{"formula": "TiBiSc2O6", "sg": "R3", "xc": "DFT (PBEsol)", "lattice constant a [Å]": 5.454, "lattice constant c [Å]": 14.33, "density [g/cm³]": 5.975, "mean distance to the nearest neighbour [Å]": 2.038, "mean distance from Sc to its 6 nearest neighbours [Å]": 2.131}
{"formula": "WSeTe", "case": "Te_Se^0 center in a sheet, 36 atoms per supercell", "xc": "HSE06 hybrid DFT", "theoretical widest gap near the Fermi level [eV]": 1.873, "theoretical gap between filled and empty levels [eV]": 1.873}
{"formula": "LaYCl6", "sg": "P-6", "xc": "vdW-DF-cx", "remark": "doubtful", "hole mass (harmonic mean over directions) [m_e]": 1.957}
{"formula": "MgCu2ZrC2", "sg": "P4/mmm", "xc": "DFT (PBE)", "bulk modulus [GPa]": 138}
{"formula": "ordered W0.5Mo0.5O3", "sg": "Amm2", "case": "2D sheet, 2 monolayers", "xc": "DFT (PBEsol)", "theoretical band gap [eV]": 0.00}
{"formula": "RuRh5", "sg": "C2/m", "xc": "PET-OMat-S (machine-learned potential)", "remark": "without LO-TO splitting", "top optical phonon [cm⁻¹]": 234}
{"formula": "PdZnAl4", "sg": "I422", "xc": "DFT (PBE)", "density of states within about 0.4 eV of the Fermi level [states/eV per atom]": 0.348}
{"formula": "ordered Hf0.5Zr0.5GeS", "sg": "P4mm", "case": "P_S center (next to 4 Hf and 1 Zr), 1-in-8 replacement", "xc": "r2SCAN meta-GGA", "substitution energy [eV]": 0.81}
{"formula": "Mg2ZnO3", "sg": "P-1", "case": "V_O^0 center (site 2 of 4), pure-element reservoirs, 24-atom supercell", "xc": "LAK", "remark": "doubtful: it includes the strain energy of another functional's geometry", "defect formation energy [eV]": 6.64}
{"formula": "ordered W0.5Mo0.5(001) surface", "sg": "Pmmm", "case": "d_slab = 4.4 Å", "xc": "PW91", "work function [eV]": 4.53}
{"formula": "KCu3O2", "sg": "R-3m", "xc": "DFT (PBEsol)", "remark": "doubtful", "static permittivity": 6.6}
{"formula": "MgZr2TiBi2(100) surface", "sg": "Immm", "case": "d_slab = 4.2 Å", "xc": "DFT (PBE)", "mean distance to the nearest neighbour [Å]": 2.962, "distance between the film's outermost nuclei [Å]": 2.872, "shortest distance between two atoms [Å]": 2.921}
{"formula": "Y2Sc3N5(100) surface", "sg": "C2/m", "case": "d_slab = 9.5 Å", "xc": "DFT-LDA", "electron affinity [eV]": 2.83}
{"formula": "ordered Hf0.5Ti0.5SSe", "sg": "Pm", "case": "2D sheet, 2 monolayers", "xc": "DFT-LDA", "remark": "doubtful", "work function [eV]": 5.64}
{"formula": "w-BN", "sg": "P63mc", "case": "(11-20) surface, 6.4 Å film", "xc": "DFT (PBEsol)", "ionization potential [eV]": 6.52}
{"formula": "PtNiTe2(10-10) surface", "sg": "P-3m1", "case": "d_slab = 10.8 Å", "xc": "DFT (PBE)", "work function [eV]": 4.66}